compound & space group & case & theory & remark & result \\
\hline
amorphous Al$_{2}$O$_{3}$ surface with an OH density of 7.2 nm⁻² & - & reaction O-H* + MoOCl4 → O-MoOCl3* + HCl at a full inhibitor layer of butylphosphonic acid (bound by BuPO3H2 + OH* → PC4H10O3* + H2O; 5.4 per nm²), lateral cell area 1.11 nm², under 10 Pa of gas & transition-state theory on r²SCAN+rVV10 & not checked against measurements; from a constrained structure, not a true saddle; one patch of a glass that a learned potential made; the final products' energy is unknown; the reference layer relaxed to a lower form; the slab has a lower form; with estimated vibrations & log10(net TOF / s⁻¹) at 250 °C, without competing reactions -82.3; log10(net TOF / s⁻¹) at 400 °C, without competing reactions -64.1; log10(net TOF / s⁻¹) at 550 °C, without competing reactions -52.4 \\
lone copper (Cu) atom on free-standing monolayer h-BN with a six-atom vacancy (one ring) singly H-terminated at each of 6 rim atoms & - & - & rev-vdW-DF2 on r²SCAN+rVV10 geometries & not checked against measurements & activation energy for penetration of the sheet from the site where it lands 0.55 eV \\
calcium germanide CaGe & Cmcm & at the r2SCAN equilibrium geometry, lattice constants ordered c < a < b & r²SCAN+SOC & - & average Fermi velocity 5.37 ×10⁵ m/s \\
calcium fluoride CaF$_{2}$ & Fm$\bar{3}$m & cubic fluorite phase, [111] tensile loading, zero lateral and shear stresses & r2SCAN & past the first instability in r2SCAN & frequency of the softest non-translational phonon mode in a small supercell under 12.5% tensile strain (negative values denote imaginary modes) -1.58 THz \\
a 5-atom Ag cluster on bare TiN(100) & - & unreacted with the surface & RPBE & the same calculation in r2SCAN+rVV10 missed its lab check; a larger cell may hold a lower, longer shape & energy of the heaped or upright form less the flat-lying form 0.06 eV \\
clean Cu$_{2}$O(111) & - & reaction Cu* + Hacac(g) → Cu(acac)* + H* (on O) at a top Cu atom (originally bonded to 1 O), simulation cell with a 1.24 nm² cross-section parallel to the surface & RPBE//r²SCAN+rVV10 & not checked against measurements & ΔE$_{uptake}$ of the ligand 0.18 eV \\
α-cristobalite SiO2(101) with 4.9 single silanols per nm² & - & C atom (in a molecule with no bond to the surface; bonded to 2 O and C) of intact adsorbed EtCOOH, coverage 0.61 per nm² & PBEsol ΔSCF on r²SCAN+rVV10 geometries & its lab check passed, but had no case like this & C 1s BE (vs. E$_{vac}$ of the adsorbate-free surface, one-point calibration to experiment) 294.72 eV \\
Mo & Im$\bar{3}$m & (100) surface, Mo atom 1.44 Å beneath the top atom of a 15.8 Å slab, cleaved across a 1.58 Å interlayer gap, with a 4.46 × 4.46 Å reconstructed surface cell & r2SCAN & r2SCAN probably overstates the clean faces' magnetism & q$_{Bader}$ 0.06 e; shortest Mo-Mo interatomic distance 2.463 angstrom \\
Pca2₁ HfO$_{2}$ with Zr on 50% of cation sites, the dopants filling neighbouring cation planes one after another along a & - & zero stress, Hf$_{16}$Zr$_{16}$O$_{64}$ supercell, homogeneous switching with the polar and spacer layers exchanging roles & PBEsol & not checked against measurements; another path to the same state is lower & energy barrier to polarisation reversal, ΔE$_{b}$ 97.8 meV per formula unit \\
planar-constrained hexagonal h-AlN with 8.33% of the cations replaced by Zn and 8.33% by Si & - & pinned to the wurtzite polymorph's (0001) surface mesh, biaxial in-plane strain of -2%, cation disorder from a single Al$_{40}$Zn$_{4}$Si$_{4}$N$_{48}$ SQS & r²SCAN+rVV10 & not checked against measurements & cell parameter a 3.039 angstrom; c 4.647 angstrom \\
aqueous cleavage of the Si-O bond of SiF3-OPO(OH)2 (a cluster model of phosphosilicate glass) by HF with H3O⁺ & - & associative reaction path, 1 M etchant as a preformed complex, 3 added explicit waters & PBE0-D3(BJ)/SMD//B3LYP-D4 & this method missed its lab check & G$_{rel}$ of the reactant complex (RC) at 25 °C, with the infinitely separated reactants set to zero 0.5 kJ mol⁻¹; ΔG‡(TS1) vs. separated reactants (Si–F formation + H transfer, 25 °C) 18.6 kJ mol⁻¹; ΔG(INT1, adduct) at 25 °C relative to separated reactants -25.9 kJ mol⁻¹; Gibbs energy at 25 °C of the second transition state, where the silicon–oxygen bond forms, referenced to infinitely separated reactants -12.4 kJ mol⁻¹; G(INT2, adduct) − G(separated reactants) at 25 °C -25.1 kJ mol⁻¹; Gibbs energy ΔG of the Si–O bond-breaking transition state TS3 at 25 °C referenced to infinitely separated reactants -3.7 kJ mol⁻¹ \\
zincblende Al$_{0.75}$Sc$_{0.25}$N with 4.17% Y cation substitution & - & zero pressure, one Al$_{34}$Sc$_{12}$Y$_{2}$N$_{48}$ SQS & PBEsol & not checked against measurements & cell parameter a 4.529 angstrom \\